Calculated properties

monoclinic Co2Pt(100) slab in C2/m, No. 12, 3.9 Å film by hybrid DFT (HSE06) (remark: doubtful: it includes the strain energy of another functional's geometry) -> surface energy 1.66 J/m2
tetragonal Ti3Ru2(101) slab in P4/mmm, No. 123, 6.0 Å film by hybrid DFT (HSE06) (remark: doubtful: it includes the strain energy of another functional's geometry) -> surface energy 2.85 J/m2
Fe2Ge in I4/mmm, (100) surface, 7.6 Å film by MACE-MPA-0 (machine-learned potential) -> surface energy 1.75 J/m2
tetragonal ordered Cd0.2Zn0.8S0.8Se0.2(100) slab in I-4m2, No. 119, 3.9 Å film by hybrid DFT (HSE06) -> surface energy 0.33 J/m2
monoclinic TiTa2W4(001) slab in C2/m, No. 12, 14.2 Å film by PET-MAD-S 1.6 (machine-learned potential) -> surface energy 3.75 J/m2
SrCaGe in P4/nmm, (100) surface, 12.2 Å film by DFT (r2SCAN) -> surface energy 0.69 J/m2
monoclinic Cs2SrZn2S4(010) slab in C2/m, No. 12, 8.1 Å film by HISS (remark: doubtful: it includes the strain energy of another functional's geometry) -> surface energy 0.50 J/m2
orthorhombic Au2AgIn2(010) slab in Pmmn, No. 59, 9.3 Å film by WC (remark: doubtful: it includes the strain energy of another functional's geometry) -> surface energy 0.94 J/m2
Hf4C2AsS in P-6m2, (11-20) surface, 6.7 Å film by hybrid DFT (HSE06) (remark: doubtful: it includes the strain energy of another functional's geometry) -> surface energy 2.40 J/m2
tetragonal Ir2AuZn3(110) slab in P4/mmm, No. 123, 6.5 Å film by PET-MAD-S 1.6 (machine-learned potential) -> surface energy 1.57 J/m2
tetragonal La2RuZn4(100) slab in P4/nmm, No. 129, 3.5 Å film by PET-OMat-S (machine-learned potential) -> surface energy 1.02 J/m2
rhombohedral CaZrO3 (calcium zirconium trioxide) in R3c, No. 161, (11-20)-oriented surface, 5.6 Å film by MACE-MPA-0+D3(BJ) (machine-learned potential) -> surface energy 1.32 J/m2
tetragonal Y4Sc3(101) slab in I4/mmm, No. 139, 6.8 Å film by optPBE-vdW (remark: doubtful: it includes the strain energy of another functional's geometry) -> surface energy 1.16 J/m2
monoclinic Au8Ag3(100) slab in C2/m, No. 12, 8.8 Å film by hybrid DFT (HSE06) (remark: doubtful: it includes the strain energy of another functional's geometry) -> surface energy 1.02 J/m2
rhombohedral MgNi4P2(11-20) slab in R-3m, No. 166, 9.4 Å film by hybrid DFT (HSE06) (remark: doubtful: it includes the strain energy of another functional's geometry) -> surface energy 1.47 J/m2
RbFeS2 in C2/c, (001) surface, 9.5 Å film by MACE-MPA-0 (machine-learned potential) -> surface energy 0.52 J/m2
tetragonal La4AgAl(110) slab in P4/mmm, No. 123, 10.9 Å film by DFT (PBEsol) -> surface energy 0.87 J/m2
monoclinic ordered Sn0.4Si0.2Ge0.4(100) slab in C2/m, No. 12, 9.4 Å film by DFT (r2SCAN) -> surface energy 0.53 J/m2
monoclinic SrRhBi(100) slab in P21/m, No. 11, 10.9 Å film by SG4 (remark: doubtful: it includes the strain energy of another functional's geometry) -> surface energy 0.50 J/m2
tetragonal MgWRh2(110) slab in P4/mmm, No. 123, 8.1 Å film by DFT (r2SCAN) -> surface energy 2.14 J/m2
rhombohedral CoAgCu5(11-20) slab in R3m, No. 160, 3.9 Å film by DFT (PBEsol) -> surface energy 1.75 J/m2
monoclinic Cs2Zn2STe2(110) slab in C2/m, No. 12, 12.4 Å film by hybrid DFT (HSE06) -> surface energy 0.16 J/m2
K2NiF4-type dipotassium tetrafluorozincate(100) slab, 10.2 Å film by r²SCAN+D3(BJ) -> surface energy 0.54 J/m2
trigonal InGa3Al2N6(10-10) slab in P31m, No. 157, 14.5 Å film by hybrid DFT (HSE06) -> surface energy 2.08 J/m2